DFT results

Calculations on BaAg2(011) on top of Pt6Si5(001) with r²SCAN+rVV10 yield an ideal work of separation of 1.92 J m-2, a shortest nearest-neighbor distance across the interface of 2.66 Å and a contact potential of -2.80 eV.

Calculations on La4Ti3O12(10-14) on top of HfSe3(001) with r²SCAN+rVV10 yield an ideal work of separation of 0.269 J m-2, a shortest nearest-neighbor distance across the interface of 2.94 Å and an interfacial dipole of 0.224 eV.

Calculations on Y5Ge3(10-10) on top of cubic TaN(100) with r²SCAN+rVV10 yield an ideal work of separation of 2.24 J m-2, a shortest nearest-neighbor distance across the interface of 2.31 Å and a contact potential of 0.0986 eV.

With r²SCAN+rVV10, we obtain for Na(110) on top of FeAl6(111) an ideal work of separation of 1.09 J m-2, a shortest nearest-neighbor distance across the interface of 2.94 Å and a contact potential of -1.41 eV.

Calculations on Pt(111) on top of ScNi2(111) with r²SCAN+rVV10 yield an ideal work of separation of 5.41 J m-2, a shortest nearest-neighbor distance across the interface of 2.58 Å and a contact potential of 2.06 eV.

With r²SCAN+rVV10, we obtain for HoAs(100) on top of NbBO4(110) (remark: this method failed a lab check: work of separation) an ideal work of separation of 0.849 J m-2.

With r²SCAN+rVV10, we obtain for RbH(100) on top of InN(10-10), fit 2 an ideal work of separation of 0.873 J m-2, a shortest nearest-neighbor distance across the interface of 1.85 Å and an interfacial dipole of -2.94 eV.

Calculations on Al(100) on top of TiP2S6(100) with r²SCAN+rVV10 (remark: this method failed a lab check: work of separation) yield an ideal work of separation of 0.915 J m-2.

Calculations on F-43m ZrCoBi(100) on Fd-3m Si(100), fit 2 with r²SCAN+rVV10 yield an ideal work of separation of 2.39 J m-2, a shortest nearest-neighbor distance across the interface of 2.11 Å and an interfacial dipole of -1.08 eV.

Calculations on bilayer CaI2 with r²SCAN+rVV10 yield a W_sep of 0.159 J m-2, a shear-mode force constant per unit area of 8.00 GPa/nm and an interlayer gap between outermost atomic planes of 3.45 Å.

Calculations on Li(100) on top of Ru7B3(10-10) with r²SCAN+rVV10 yield an ideal work of separation of 2.98 J m-2, a shortest nearest-neighbor distance across the interface of 2.22 Å and a contact potential of -1.73 eV.

Calculations on Ba4Sb2O(001) on top of cubic C(100), fit 2 with r²SCAN+rVV10 yield an ideal work of separation of 0.711 J m-2, a shortest nearest-neighbor distance across the interface of 2.86 Å and an interfacial dipole of -1.26 eV.

With r²SCAN+rVV10, we obtain for Fm-3m YSb(100) on Fm-3m KCl(100), fit 2 (remark: this method failed a lab check: work of separation) an ideal work of separation of 0.260 J m-2.

With r²SCAN+rVV10, we obtain for FePt(001) on top of TiAlN2(001) [rock salt (100)] an ideal work of separation of 3.23 J m-2, a shortest nearest-neighbor distance across the interface of 2.38 Å and a contact potential of 3.46 eV.

Calculations on NiSi(011) on top of LaAsTe(001) with r²SCAN+rVV10 (remark: this method failed a lab check: work of separation) yield an ideal work of separation of 1.34 J m-2.

With r²SCAN+rVV10, we obtain for Ti-terminated 211 MAX-type Ti2AlC(0001) covered by Nb(110) an ideal work of separation of 4.54 J m-2, a work of adhesion (limited to the metal's work of cohesion) of 4.54 J m-2, a contact angle of 33.9 degrees and a metal–substrate distance of 2.50 Å.

Calculations on ZrS2(0001) on top of hexagonal ZnS(10-10) [4H polytype] with r²SCAN+rVV10 yield an ideal work of separation of 0.311 J m-2, a shortest nearest-neighbor distance across the interface of 2.56 Å and an interfacial dipole of -0.519 eV.

Calculations on Ta2C(0001) on top of LiF(100), fit 2 with r²SCAN+rVV10 (remark: this method failed a lab check: work of separation) yield an ideal work of separation of 0.633 J m-2.

Calculations on Si(100) on top of BeO(10-10) with r²SCAN+rVV10 yield an ideal work of separation of 1.01 J m-2, a shortest nearest-neighbor distance across the interface of 1.83 Å and an interfacial dipole of 1.50 eV.

Calculations on GaP(110) on top of Au2O3(010), fit 3 with r²SCAN+rVV10 yield an ideal work of separation of 2.24 J m-2, a shortest nearest-neighbor distance across the interface of 1.60 Å and an interfacial dipole of -1.19 eV.

Calculations on rock salt-type KCl(110) covered by Ru(0001) with r²SCAN+rVV10 (remark: this method failed a lab check: a work of adhesion's change between two substrates) yield an ideal work of separation of 0.540 J m-2, a work of adhesion (limited to the metal's work of cohesion) of 0.535 J m-2 and a contact angle of 147 degrees.

With r²SCAN+rVV10, we obtain for Zr(0001) on top of hexagonal La(0001) an ideal work of separation of 2.46 J m-2, a shortest nearest-neighbor distance across the interface of 3.08 Å and a contact potential of 1.00 eV.

With r²SCAN+rVV10, we obtain for P63/mmc Al5C3N(0001) on Cmcm SnSe(010) an ideal work of separation of 0.582 J m-2, a shortest nearest-neighbor distance across the interface of 2.92 Å and an interfacial dipole of 0.0639 eV.

Calculations on NiSi2(111) on top of Nd(0001) with r²SCAN+rVV10 yield an ideal work of separation of 3.60 J m-2, a shortest nearest-neighbor distance across the interface of 2.93 Å and a contact potential of 1.12 eV.

With r²SCAN+rVV10, we obtain for I-4 ZnAl2Te4(100) on F-43m InP(100) an ideal work of separation of 0.746 J m-2, a shortest nearest-neighbor distance across the interface of 2.27 Å and an interfacial dipole of 0.199 eV.

Calculations on Au(111) on top of RbLuO2(0001) with r²SCAN+rVV10 (remark: this method failed a lab check: work of separation) yield an ideal work of separation of 0.576 J m-2.

Calculations on P63mc BeO(11-20) on P4/nmm BiOI(001) with r²SCAN+rVV10 yield an ideal work of separation of 0.235 J m-2, a shortest nearest-neighbor distance across the interface of 3.39 Å and an interfacial dipole of 0.0971 eV.

With r²SCAN+rVV10, we obtain for cubic GeTe(100) on top of TbPO4(110) an ideal work of separation of 0.350 J m-2, a shortest nearest-neighbor distance across the interface of 2.55 Å and an interfacial dipole of -0.204 eV.

Calculations on rock salt-type TiN(001) covered by Mo(110) with r²SCAN+rVV10 yield an ideal work of separation of 2.71 J m-2, a work of adhesion (limited to the metal's work of cohesion) of 2.71 J m-2, a contact angle of 101 degrees and a metal–substrate distance of 2.31 Å.

Calculations on WP2(111) on top of BaMg2P2(0001) with r²SCAN+rVV10 (remark: this method failed a lab check: work of separation) yield an ideal work of separation of 1.29 J m-2.

With r²SCAN+rVV10, we obtain for CoGa(111) on top of Zn(0001) an ideal work of separation of 3.19 J m-2, a shortest nearest-neighbor distance across the interface of 2.38 Å and a contact potential of 0.260 eV.

With r²SCAN+rVV10, we obtain for Bi2Te2S(0001) on top of PdP2O6(210) an ideal work of separation of 0.543 J m-2, a shortest nearest-neighbor distance across the interface of 2.69 Å and an interfacial dipole of -2.19 eV.